Computed values

Mg2Ir5AlB2 (P4/mbm), geometry optimized at the r²SCAN level by GGA-PBEsol → product ρλ of resistivity and mean free path (constant mean free path, along a) 21.0 ×10⁻¹⁶ Ω m², product ρλ of resistivity and mean free path (constant mean free path, along c) 9.51 ×10⁻¹⁶ Ω m², product ρλ of resistivity and mean free path (constant mean free path, from the conductivity's mean over directions) 15.0 ×10⁻¹⁶ Ω m²
the gas-phase oxidative addition Ni(PF3)3 + NH3 → NiH(NH2)(PF3)3 by ωB97X-D3(BJ) → Hirshfeld charge on the Ni in the first reactant -0.19 e, N-H distance (reacting bond in the second reactant) 1.01 Å, N-H Mayer bond order (reacting bond in the second reactant) 1.00, Hirshfeld charge on the N in the second reactant -0.33 e
Gd,Ta-codoped polar orthorhombic Hf0.5Zr0.5O2 (Pca2₁) with 12.5% Gd and 12.5% Ta on the cation sites, fully relaxed Hf12Zr12Gd4Ta4O64 supercell, one special quasi-random structure by HSE06 on r2SCAN+rVV10 geometries (remark: not checked against measurements; 4f levels left out) → calculated band gap (counting any defect levels) 5.2 eV
phosphosilicate glass with one P to eight Si (modelled as Si32P4O74), one NO molecule, at one cell's lowest site, centred 2.77 Å from the nearest atom of the undisturbed glass, closest contact N to O 2.64 Å by r2SCAN on r2SCAN+rVV10 geometries (remark: not checked against measurements; the glass is a bond-switching model; the search can miss sites where the gas takes an electron or reacts) → solution energy (from the free gas, negative if bound) -0.09 eV
monoclinic P21/c ZrO2 doped with 18.8% Ti on the cation sites, fully relaxed Zr26Ti6O64 supercell, one special quasi-random structure by r2SCAN+rVV10 (remark: not checked against measurements) → mean optical permittivity 5.18
the reaction CH3C(C)CHC(C)CH2* → CH3C(C)CH* + CH2CC* on Ru(10-15) by rev-vdW-DF2 (remark: not checked against measurements) → reaction energy (each species adsorbed separately) 0.24 eV
free-standing (111) slab of polar orthorhombic (Pca21) ZrO2 with 4 cation layers, [001] polar axis, 1×2 in-plane supercell, 1 extra O²⁻ on the positive surface and 1 missing from the negative surface per 92 Å² by one-shot HSE06 on r2SCAN+rVV10 orbitals and geometries (remark: not checked against measurements; the k-mesh can miss a band edge) → electron affinity (from the bulk band edge, polarization's positive face) 2.51 eV, electron affinity (from the bulk band edge, polarization's negative face) 2.27 eV
a-Si3N4 with 4.3 NH2/nm² and 4.3 NH/nm², reaction Ru(dmbd)(CO)3 → RuC9H10O3(NH2)* (in which the surface's Si-N bond parts, with what it took from the surface in brackets; Ru(dmbd)(CO)3 = tricarbonyl(2,3-dimethylbutadiene)ruthenium) at a full inhibitor layer of butanal (bound by butanal → C4H8O*; 0.9 per nm²), 1.16 nm² supercell by r2SCAN+rVV10 (remark: one patch of a glass that a learned potential made; the slab has a lower form) → Bader charge of the reacting Si atom at the transition state 3.12 e, Bader charge of the reacting N atom at the transition state -1.42 e, Bader charge of the reacting C atom at the transition state 1.08 e, Bader charge of the reacting O atom at the transition state -1.40 e
gaseous GaMe2(NMe3)⁻, singlet, anion of: dimethyl(trimethylamine)gallium by ωB97X-D3(BJ) → zero-point energy 5.197 eV
silicon nitride wet-etch step in which aqueous H3O⁺ breaks the Si-N bond of the model cluster SiH(OH)2-NHSiH3 by acid hydrolysis, 3 additional explicit water molecules, 1 M etchant, associative mechanism by B3LYP-D4/C-PCM (remark: this method missed its lab check; the vibrations don't confirm a saddle; ωB97M-V's Si-N barriers are far below those from measured etch rates) → Gibbs energy rise at 25 °C (between the two points that set ωB97M-V's barrier) 40.7 kJ/mol
second intermediate (IM2) in the aqueous-phase, H3PO4-promoted hydrolysis of the Si-N bond of silicon nitride modeled as the cluster Si(NH2)F2-NHSiH3, 3 further explicit waters, etchant at 1 mol/L, associative path; at this point: adduct by B3LYP-D4/C-PCM → Si-N distance (bond to the leaving group) 1.796 Å
3C-SiC, Si monovacancy (VSi), total spin moment of 1 μB in the +1 charge state and 0 μB in the 0 charge state by DD-r2SCAN (remark: the same atoms are lower as another defect; may be a broken-symmetry spin state; the spin is unsure; such values missed their lab check) → effective phonon energy (charge +1, along the +1/0 configuration coordinate) 51 meV, relaxation energy (charge 0, from the geometry of charge +1) 0.23 eV, Huang Rhys factor (charge 0, from the geometry of charge +1) 3.0, effective phonon energy (charge 0, along the +1/0 configuration coordinate) 62 meV, emission width at 0 K (electron capture at charge +1) 0.34 eV
amorphous Ga2O3, O atom (bonded to 3 Ga; 3.29 Å from the defect) at an O vacancy holding one H (charge -1; as H on metal; the missing O was bonded to 3 Ga; nearest metals Ga at 1.7 Å, Ga at 1.9 Å, Ga at 2.3 Å, Ga at 3.4 Å and Ga at 3.6 Å) by HSE06 on r2SCAN geometries (remark: such values missed their lab check; a learned potential made the glass; metals trap two of the electrons, and in HSE06 such forms are almost never as stable as charge +1) → quadrupole coupling C_Q of ¹⁷O 4.96 MHz
a-InGaZnO (In:Ga:Zn = 3:1:2), O atom (bonded to 2 In and 1 Ga; to 3 In and 1 Ga without the defect; 1.92 Å from the defect) at an O vacancy (charge +2; the missing O was bonded to 2 In, 1 Ga and 1 Zn; nearest metals In at 2.1 Å, In at 2.3 Å, Ga at 2.4 Å, Zn at 2.9 Å and Ga at 3.3 Å) by r2SCAN meta-GGA (remark: not checked against measurements; a learned potential made the glass; includes a lasting rearrangement of the glass; without the cell's charged background, about 0.2 eV higher per unit of positive charge; with the core hole its sign may differ) → initial-state O 1s binding-energy shift (relative to its element's mean in the defect-free film) 0.48 eV, initial-state O 1s binding-energy shift (relative to the same atom without the defect) 0.23 eV
bare Co(0001), ordered monolayer of the sulfonic acid C18H38O3S (R-SO3H → RSO3* + ½ H2, R = octadecyl), 4.76 molecules per nm², 1 per cell by BEEF-vdW on rev-vdW-DF2 geometries (remark: not checked against measurements) → reaction energy per molecule (from the uncoated surface and the gas, negative if favourable) -1.92 eV, work function of the uncoated surface 5.13 eV
gaseous RuCpCl, name: chloro(cyclopentadienyl)ruthenium by binary-encounter-Bethe (BEB) theory on Hartree-Fock orbitals with an ωB97M-V threshold (remark: not checked against measurements; Hartree-Fock's electronic state may differ from DFT's) → peak total electron-impact ionization cross section 18.8 Å², electron energy at the peak of the ionization cross section 76 eV